First-principles data

Calculations on an O atom (bonded to 1 In, 1 Ga and 1 Zn; 3.87 Å from the defect) at an O vacancy holding one H (charge +1; as H on metal; the missing O was bonded to 3 In and 1 Zn; nearest metals Zn at 1.7 Å, In at 2.2 Å, In at 2.5 Å, In at 2.6 Å and In at 3.4 Å) in amorphous indium gallium zinc oxide with an atomic ratio of In:Ga:Zn = 3:1:2 with r2SCAN (remark: such values missed their lab check; a learned potential made the glass; includes a lasting rearrangement of the glass) yield a C_Q(¹⁷O) of -4.78 MHz and an EFG tensor asymmetry of 0.88.
With harmonic transition-state theory on rev-vdW-DF2, we obtain for cyclo[C(CH₂CH₂)CHCHCHCH]* + * → cyclo[C(CHCH₂)CHCHCHCH]* + H* over Ru(101̄1) (remark: this method missed its lab check on barriers) a log10 of the rate constant of the forward reaction in s⁻¹ at 200 °C of 11.3, a log10 of the rate constant of the forward reaction in s⁻¹ at 300 °C of 11.6, a log10 of the rate constant of the forward reaction in s⁻¹ at 400 °C of 11.9 and a log10 of the backward rate constant in site⁻¹ s⁻¹ at 300 °C and unit coverages of 3.9.
Calculations on an H-occupied O vacancy in amorphous In-Zn oxide with In:Zn = 1:2 (mean over sites) with HSE06 (remark: a learned potential made the glass; not checked against measurements) yield a vacancy-filling energy per H relative to H₂ gas, with charge 0 empty and +1 filled and the Fermi energy at the conduction-band minimum (negative if favorable) of -0.59 eV and a vacancy-filling energy per H relative to H₂ gas, with charge +2 empty and +1 filled and the Fermi energy at the conduction-band minimum (negative if favorable) of -0.25 eV.
Calculations on substitutional F at the O site in a-InGaZnO with In:Ga:Zn = 10:1:1 (mean over 3 sites with 4 In around the replaced O) with HSE06 (remark: a learned potential made the glass; not checked against measurements; the sites that gave a value needn't be typical) yield an energy change on filling the oxygen vacancy from ½F₂ (charge 0 before and +1 after, Fermi level at the conduction band edge, negative if favourable) of -4.65 eV.
Calculations on an interstitial Cl atom (Clᵢ) in Cu₂Al₃ (space group P3̄m1) with PBEsol + defect scattering theory (remark: not checked against measurements; another form has nearly the same energy) yield an average residual resistivity per at.% over crystal directions, dilute limit of 13.7 μΩ cm per at.%.
Calculations on the reaction NH3* → NH2* + H* on Ir(211) with harmonic transition-state theory on RPBE//rev-vdW-DF2 yield a log10 of the rate constant of the forward reaction in s⁻¹ at 200 °C of 3.5, a log10 of the rate constant of the forward reaction in s⁻¹ at 300 °C of 5.1, a log10 of the rate constant of the forward reaction in s⁻¹ at 400 °C of 6.2, a log10 of the backward rate constant in site⁻¹ s⁻¹ at 300 °C and unit coverages of 0.1 and a log10 of the reaction probability per gas-surface collision at 300 °C of -2.9.
Calculations on an additional O atom in a-Ta₅₀Si₂₀N₃₀ (in one cell, at the most stable site, with nearby atoms Ta 2.04, Ta 2.12, Ta 2.13, Ta 2.16 Å away, without zero-point energy) with RPBE on rescaled r2SCAN geometries (remark: not checked against measurements; a learned potential made the glass) yield a lowest site solution energy per atom referenced to gaseous O₂ in its triplet state of -2.88 eV.
Calculations on Si replacing Ga, plus added H, near the interface of an amorphous SiO₂ layer on amorphous InGaZnO₄ (2.5 Å into the amorphous InGaZnO4 from interface 1) with r2SCAN (remark: one site in one model; not checked against measurements) yield an E_bind (> 0 if bound) relative to interstitial H 6.0 Å into amorphous InGaZnO₄, EF at VBM (a-InGaZnO₄) of -0.34 eV, an energy to release H to an interstitial site 6.0 Å into amorphous InGaZnO₄, Fermi level at mid-gap of amorphous InGaZnO₄ of -0.34 eV and an Eb(H) referenced to H interstitial 6.0 Å inside a-InGaZnO₄, bound > 0, EF = EC of a-InGaZnO₄ of -0.34 eV.
With harmonic transition-state theory on rev-vdW-DF2, we obtain for breakdown of Ti(CH₃)Cl already adsorbed on N/Ti-terminated TiN(100) into TiCl* and CH₃* (remark: this method missed its lab check on barriers) a log10 of the rate constant of the forward reaction in s⁻¹ at 200 °C of -4.4, a log10 of the rate constant of the forward reaction in s⁻¹ at 300 °C of -1.3, a log10 of the rate constant of the forward reaction in s⁻¹ at 400 °C of 0.9 and a log10 of the backward rate constant in site⁻¹ s⁻¹ at 300 °C and unit coverages of 10.6.
Calculations on the reaction AsH3(g) + Cl* → AsH2* + HCl(g) (exchange with a surface group; the two bonds swap partners) at a surface Si atom on Cl-covered Si(110) (1.25 nm² cell) with rev-vdW-DF2//r2SCAN+rVV10 (remark: not checked against measurements; includes the strain of a crowded layer) yield an E(TS) − E(adsorbed reactants) of 3.10 eV and an energy of the transition state with respect to the infinitely separated reactants of 2.91 eV.
Calculations on an H atom (neighbours Ga at 1.61 Å (which has 3 O), In at 2.02 Å (5 O); nearest O at 2.67 and 2.73 Å) at an O vacancy holding one H (charge +1; as H on metal; the missing O was bonded to 1 In, 2 Ga and 1 Zn; nearest metals Ga at 1.8 Å, In at 2.0 Å, Ga at 2.5 Å, Zn at 2.6 Å and Ga at 3.7 Å) in amorphous indium gallium zinc oxide with an atomic ratio of In:Ga:Zn = 1:2:1 with LAK on r2SCAN geometries (remark: such values missed their lab check, which had only other elements; a learned potential made the glass) yield a quadrupolar coupling C_Q(²H) of 0.081 MHz and an EFG tensor asymmetry of 0.12.
Calculations on an isolated pair of neutral Be and Lu atoms (lowest electronic state found, spin-unrestricted) with scalar-relativistic r2SCAN yield a ⟨S**2⟩ at r = 1 Å of 0.77, a ⟨S**2⟩ at r = 1.1 Å of 0.77, a ⟨S**2⟩ at r = 1.2 Å of 0.79, a ⟨S**2⟩ at r = 1.3 Å of 0.82, a ⟨S**2⟩ at r = 1.4 Å of 0.86 and a ⟨S**2⟩ at r = 1.5 Å of 0.89.
With CCSD(T) with measured sublimation enthalpies, we obtain for the reaction Rh(acac)(CO)2(g) + 3/2 CH3OH(g) → Rh(s) + 3/2 HCHO(g) + 3/2 C2H2(g) + 4 CO(g) + 7/2 H2(g) (acac: acetylacetonate) an enthalpy change of the reaction at 298 K of 7.03 eV.
With HSE06 on r2SCAN geometries, we obtain for an O atom (bonded to 3 Ga; 2.51 Å from the defect) at interstitial H (charge -1; as H on metal; nearest metals Ga at 1.7 Å, Ga at 2.0 Å, Ga at 2.2 Å, Ga at 2.7 Å and Ga at 2.9 Å) in amorphous Ga-Zn-O with Ga:Zn = 5:1 (remark: such values missed their lab check; a learned potential made the glass; usually not the lowest form at this charge) a C_Q(¹⁷O) of 4.92 MHz.
With HSE06, we obtain for Li₂La₂Ge₃ (space group Cmcm) (r2SCAN structure, axes a < c < b) a ballistic conductance per unit area across the (111) plane of 0.110 ×10¹⁵ S/m².
Calculations on titanium disilicide (TiSi₂) (space group Fddd) (0.2 at.% excess Si, with a the shortest axis and c the longest) with r2SCAN + transition-state theory with r2SCAN vibrations (remark: this method missed its lab check on diffusion in compounds; leaves out a mechanism that could be faster; a lower path may exist) yield a diffusion activation energy Q of Si along [010] for net transport, not tracer diffusion, at 300 °C of 1.66 eV, a log10 of the mass-transport (non-tracer) diffusion coefficient of Si along the b axis in cm²/s at 100 °C of -25.2, a log10 of the mass-transport (non-tracer) diffusion coefficient of Si along the b axis in cm²/s at 300 °C of -17.3, a log10 of the mass-transport (non-tracer) diffusion coefficient of Si along the b axis in cm²/s at 400 °C of -15.2, an Arrhenius prefactor for net Si transport diffusivity (not tracer diffusivity) along b of 0.002 cm²/s and a ΔV* for Si diffusion ∥ b (net transport, not tracer) of 0.30 atomic volumes.
With rev-vdW-DF2//r2SCAN+rVV10, we obtain for the reaction O-H* + MoO2Br2 → O-MoO2Br* + HBr on methyl-functionalized amorphous SiO₂ (model of SiOCH) with 2.8 Si-CH₃/nm² and 1.4 OH/nm² (1.45 nm² cell) (remark: not checked against measurements; one patch of a glass that a learned potential made; the slab may have a lower form) a reaction energy from the separated reactants to the adsorbed products of -0.27 eV, a ΔEr for non-interacting reactants going to non-interacting products of 0.03 eV and a reaction energy for desorption of the gaseous product of 0.30 eV.
With LAK ΔSCF on r2SCAN geometries, we obtain for a Hf atom (bonded to 5 O at 2.05 to 2.17 Å and 1 W at 3.32 Å; 2.7 Å into the amorphous HfO2 from the electrode's outer plane) in a stack of a-HfO₂ with W(110) top and bottom electrodes (remark: atoms' shifts narrowly missed their lab check; one small model of the interface; the stack has a lower, rebuilt form; a final state screened by an electron from the metal, up to 1 eV under the poorly screened one; the oxide's binding energies are probably too high) a ΔEB(Hf 4f) relative to HfF₄ vapor (solid referred to the Fermi level, vapor to the vacuum level) of -8.97 eV.
Calculations on a random atom in melt-quenched amorphous InGaZnO₄ (quench rate 270 K/ps) (defect-free) with HSE06 ΔSCF on r2SCAN geometries (remark: not checked against measurements; a learned potential made the glass) yield an average O 1s BE shift for the 8 sites with 2 In and 1 Ga nearest neighbors (vs. the O mean in the defect-free film) of -0.06 eV, a ΔEB(O 1s) relative to the O average in the defect-free film (mean of the 3 sites coordinated to 2 In, 1 Ga and 1 Zn) of 0.22 eV, an average O 1s BE shift for the 3 sites with 2 In and 2 Zn nearest neighbors (vs. the O mean in the defect-free film) of 0.28 eV, an average O 1s BE shift for the 5 sites with 3 In and 1 Zn nearest neighbors (vs. the O mean in the defect-free film) of -0.09 eV, an average O 1s BE shift for the 5 sites with 1 In and 2 Ga nearest neighbors (vs. the O mean in the defect-free film) of 0.45 eV and a ΔEB(O 1s) relative to the O average in the defect-free film (mean of the 6 sites coordinated to 1 In, 1 Ga and 1 Zn) of -0.05 eV.
Calculations on Cl interstitial in amorphous In-Ga-Zn-O (In:Ga:Zn = 3:2:1) (at a site where it rests at charge -1 as a chloride ion, with Cl bonded to Ga at 2.41 Å, Zn at 2.63 Å, In at 2.68 Å, Fermi level at the conduction band minimum, against ½Cl2) with r2SCAN (remark: a learned potential made the glass; not checked against measurements; one site in one model) yield a formation energy at charge -1 of -0.81 eV.
Calculations on rutile TiO2 with 1 Zr for Ti in 8 formula units ((110) film clamped to the lattice of SnO2, space group Cm, the ideal rutile cell's axes a ≤ b) with PBEsol on r2SCAN+rVV10 geometries (remark: not checked against measurements; functionals give different space groups; for one orientation of the dopants) yield an a-axis Born effective charge averaged over the Ti atoms of 5.64 e, an average Born effective charge of Ti along the b axis of 5.64 e, an average dynamical effective charge of titanium in the c direction of 6.33 e, an a-axis Born effective charge averaged over the Zr atoms of 6.04 e, an average Born effective charge of Zr along the b axis of 6.04 e and an average dynamical effective charge of zirconium in the c direction of 7.34 e.
Calculations on the reaction H* + H* → H2(g) (recombinative desorption) at neighbouring atoms of two dimers in one row (Ge-H and Ge-H) on H-terminated Ge(001)-(2×1) with a single B atom as the dimer partner of the first atom (no H on B, 2.56 nm² cell) with RPBE//r2SCAN+rVV10 (remark: not checked against measurements) yield a reaction energy ΔEr to the isolated products of 0.93 eV, a pre-desorption reaction energy (to adsorbed products) of 0.96 eV and an energy cost of desorbing the gaseous product from the surface of -0.03 eV.
With PBEsol, we obtain for GaN (wurtzite), In content 4.17% of cation sites (stress-free, one quasi-random Ga46In2N48 cell, single domain) (remark: not checked against measurements) an e33 of 0.77 C/m², an e31 of -0.44 C/m², an e15 of -0.30 C/m² and a substrate-clamped piezoelectric coefficient (e31,f) of -0.63 C/m².
With optB88-vdW on rev-vdW-DF2 geometries, we obtain for an ordered monolayer of the sulfonic acid C4H10O3S (R-SO3H → RSO3* + H*, R = butyl, H* on a surface anion) on WO₃(001) (monoclinic, clean surface) (3.69 molecules per nm², 2 per cell) (remark: not checked against measurements; protons moved, so the layer isn't quite the equation's product) an energy change per molecule on reaction of the gas with the uncoated surface (negative if energy is released) of -1.84 eV.
With r2SCAN+rVV10//rev-vdW-DF2, we obtain for the dissociation of adsorbed CCHCHCHC into adsorbed CCHCHCC and H on Al/Ni-terminated NiAl(110) with 8.5 preadsorbed O atoms per nm² (0.94 nm² cell) (remark: the same calculation in rev-vdW-DF2 missed its lab check on clean surfaces' barriers; the layer rearranges into a higher form than its reference, and a lower one may exist; the surface itself rearranges) an intrinsic activation energy of the surface step, from the adsorbed reactant of 2.63 eV and a reverse Ea relative to isolated adsorbed products of 1.43 eV.
With PBE0-D3(BJ)/SMD//B3LYP-D4, we obtain for Si–O bond scission in Si(CH₃)(OH)₂-OSiH₃, a molecular model of low-k organosilicate glass, via acidic hydrolysis with H₃O⁺ in water (3 further explicit waters, etchant at 1 mol/L, associative path) (remark: this method missed its lab check; the change with temperature is unreliable; probably too high, as the hydronium must stay beside the bond) a common logarithm of the transition-state theory (TST) rate per bond per second in 1 molar etchant at 80 °C of -1.7 and a common logarithm of the transition-state theory (TST) rate per bond per second in 1 molar etchant at 160 °C of -0.8.
Calculations on germanium (Ge) (space group Fd3̄m) (in compression along [110], other stresses relaxed) with r2SCAN yield a compressive true stress σ_true at 12% compressive strain of 20.2 GPa, a compressive true stress σ_true at 14% compressive strain of 22.7 GPa, a compressive true stress σ_true at 15% compressive strain of 23.0 GPa, a compressive true stress σ_true at 15.5% compressive strain of 22.7 GPa and a compressive true stress σ_true at 16% compressive strain of 20.6 GPa.
Calculations on the arsenic–molybdenum neutral-atom pair in isolation (lowest electronic state found, positive if the Mo end is positive) with scalar-relativistic r2SCAN yield a dipole moment at a separation of 1.3 Å of -1.37 D, a dipole moment at a separation of 1.4 Å of -0.24 D, a dipole moment at a separation of 1.5 Å of 0.59 D, a dipole moment at a separation of 1.6 Å of 1.25 D, a dipole moment at a separation of 1.8 Å of 2.24 D and a dipole moment at a separation of 2 Å of 2.91 D.
Calculations on F-43m InAs containing 6.6×10²⁰ cm⁻³ of Sn_In defects (3.7% of In sites) (periodic array of neutral dopants, at the undoped r2SCAN+rVV10 lattice, no spin-orbit coupling) with r2SCAN (remark: the same calculation in HSE06 missed its lab check) yield a calculated bandgap shift upon doping, measured between the host-like band edges of -0.073 eV.
With HSE06-D3(BJ)//r2SCAN+rVV10, we obtain for the ligand transfer F* + SiCl4 → Cl* + SiFCl3, which hands Cl to a top Al atom (originally bonded to 2 O and 2 F) on F-terminated α-Al₂O₃(0001) (10.2 F/nm²) (1.37 nm² cell) (remark: not checked against measurements; the starting site has a lower form) an energy of adsorption before the reaction step (negative if bound) of -0.42 eV, an energy change of reaction, separated reactants to products after desorption of -0.35 eV, a ΔE_rxn (separated reactants → adsorbed products, before desorption) of -0.90 eV and a desorption energy of the gaseous reaction product of 0.54 eV.
Calculations on an In atom (neighbours O at 2.14, 2.16, 2.17, 2.23, 2.28 and 2.31 Å; nearest metal Zn at 2.79 Å; 3.24 Å from the defect) at interstitial H (charge +1; as a hydroxyl; nearest metals Zn at 2.3 Å, Ga at 2.4 Å, Ga at 2.7 Å, Zn at 2.9 Å and Zn at 3.1 Å) in amorphous indium gallium zinc oxide with an atomic ratio of In:Ga:Zn = 1:1:2 with r2SCAN ΔSCF (remark: not checked against measurements; a learned potential made the glass; includes a lasting rearrangement of the glass; without the cell's charged background, about 0.2 eV higher per unit of positive charge) yield a ΔBE(In 3d) relative to the In mean in the defect-free film of -0.01 eV.
With RPBE//rev-vdW-DF2, we obtain for the reaction CH2C(O)CC(CH)O* → CH2C(O)CC(C)O* + H* on Mo(110) (remark: not checked against measurements) a reaction energy with each species adsorbed separately of -0.34 eV.